| Formula | Case | observed | Method | Remark | Result |
|---|---|---|---|---|---|
| Al3Sc(111)/wurtzite-structured AlN(11−20) | - | - | r2SCAN+rVV10 with HSE06 band edges | - | electron Schottky barrier 2.41 eV |
| 3C-SiC with a Hf0.8Ti0.2O1.45N0.36 overlayer | - | - | DFT-r2SCAN | a learned potential made the glass; this method failed its lab check | density of the dielectric 8.243 g/cm³; electronic dielectric constant of the gate insulator 4.858 |
| TiAl3(112) grown on PrHg(110) | - | - | r2SCAN+rVV10 | - | interfacial work of separation 2.17 J m⁻²; shortest distance across the interface 2.78 Å; work function difference (film minus the substrate) 0.84 eV |
| Ag(111) on PbO(001) (litharge structure) | - | - | r2SCAN+rVV10 | - | interlayer distance at the interface 2.86 Å |
| Pr2O2Se(01-11) on top of GaTe(20-1) | - | - | r2SCAN+rVV10 with HSE06 band edges | 4f levels left out | band offset VBM(film) − VBM(substrate) -0.14 eV; band offset CBM(film) − CBM(substrate) 1.21 eV |
| Pd(111) on TiO2(001) (brookite structure) | - | Pd on TiO2: Schottky barrier for electrons 0.67 eV (initial value in air, before hydrogen exposure) | r2SCAN+rVV10 with HSE06 band edges | - | electron Schottky barrier 1.17 eV |
| ML MoS2 with an Al0.6La0.4O1.5 overlayer | - | - | dielectric-dependent PBE0 | a learned potential made the glass; this method failed its lab check | calculated E_g of the dielectric 6.325 eV |
| NiGe(001) grown on Hf(0001) | - | - | r2SCAN+rVV10 | - | interfacial work of separation 4.10 J m⁻²; shortest distance across the interface 2.60 Å; work function difference (film minus the substrate) 0.03 eV |
| In0.25Al0.75As/In0.4375Al0.5625As on InP(001) | - | - | HSE06+SOC | - | band offset CBM(second layer) − CBM(first layer) -0.197 eV; band offset VBM(first layer) − VBM(second layer) -0.029 eV; calculated E_g(first layer) 1.753 eV; calculated E_g(second layer) 1.528 eV |
| PtS2/MoxW1−xSe2 (x = 0.75) bilayer | - | - | r2SCAN+rVV10 with HSE06 band edges | - | band offset CBM(top layer) − CBM(bottom layer) -0.438 eV |
| crystalline Au3V–ZrO2 interface | - | - | DFT-r2SCAN | a learned potential made the glass | vacuum work function of the separated metal slab 4.768 eV; unrelaxed W_sep 1.573 J m⁻² |
| ZrSe2/BiITe bilayer | - | - | r2SCAN+rVV10 | - | binding energy per unit area 12.71 meV Å⁻²; van der Waals gap 3.531 Å; interface dipole potential step 0.124 eV |
| AlP(110) on top of B6P(01-12) | - | - | r2SCAN+rVV10 with HSE06 band edges | - | band offset VBM(film) − VBM(substrate) 0.59 eV; band offset CBM(film) − CBM(substrate) -0.34 eV |
| Pnma IrGe(001) on Pca21 HfO2(100) | - | - | r2SCAN+rVV10 | - | shortest distance across the interface 1.89 Å; interfacial dipole energy 0.13 eV |
| Si(001)/TiSi(101) heterointerface with C atoms occupying Si sites | 1.69 × 10¹⁴ atoms per square centimeter | - | DFT-r2SCAN | another sort of site lies lower; a lone dopant may differ; an idealized interface; this method failed its lab check | energy with respect to the main interfacial site when replacing Si in the silicon interior 0.17 eV; relative energy (Si site in the 7th atomic layer of Si vs. main interface site) 0.13 eV; energy change on moving the impurity from the main interface site to a substitutional site in the third atomic layer of Si 0.09 eV; site energy when replacing a host atom in the second silicon atomic layer, with the main interface site taken as zero 0.00 eV; energy on the substitutional site in the first atomic layer of Si relative to the main interface site 0.89 eV; relative energy when substituting for Si in the first TiSi atomic layer (main interface site = 0) 0.26 eV |
| crystalline Re on amorphous Al2O3 with 2 O/nm² between them | - | - | DFT-r2SCAN | a learned potential made the glass; this method failed its lab check | effective workfunction Φ_eff 4.666 eV |
| Ga in place of Si at the interface of Ag(111) on Si(111) | 1.95×10¹⁴ per cm² | - | DFT-r2SCAN | another sort of site lies lower; an idealized interface; this method failed its lab check | energy with respect to the main interfacial site when replacing Ag in the silver interior -0.20 eV |
| YB2(10-10) grown on Sr2Sn(001) | - | - | r2SCAN+rVV10 | - | shortest distance across the interface 2.31 Å; interfacial dipole energy 2.19 eV |
| CdO(100) grown on rhombohedral InSe(0001) | - | - | r2SCAN+rVV10 | - | interfacial work of separation 0.49 J m⁻²; shortest distance across the interface 2.93 Å; interfacial dipole energy 0.25 eV |
| tetragonal BaTiO3(110) (distorted by relaxation) grown on ML MoS2 | - | - | r2SCAN+rVV10 | this method missed its lab check | optical permittivity ε_opt of the film material (bulk crystal, along the film normal) 5.81 |
| PbSe(110) on top of cubic GaN(110) | - | - | r2SCAN+rVV10 with HSE06 band edges | - | band offset VBM(film) − VBM(substrate) 1.55 eV |
| rhombohedral LaAlO3(01-12) on top of SrTiO3(100), lattice match 3 | - | the interface of SrTiO3 with LaAlO3: valence band offset 0.35 eV (SrTiO3's edge is the higher, LaAlO3 film grown by molecular beam epitaxy on SrTiO3, core-level photoemission) | r2SCAN+rVV10 with HSE06 band edges | this method missed its lab check | band offset VBM(film) − VBM(substrate) 0.32 eV; band offset CBM(film) − CBM(substrate) 2.23 eV |
| P-31c Ti6O(0001) on F-43m GaSb(111)A | - | - | r2SCAN+rVV10 with HSE06 band edges | this method failed a lab check: a barrier's change between two metals on one substrate | electron Schottky barrier 0.25 eV; hole Schottky barrier 0.37 eV |
| crystalline HfZrN2–ZrO2 interface | - | - | DFT-r2SCAN | a learned potential made the glass; this method failed its lab check | effective workfunction Φ_eff 3.393 eV |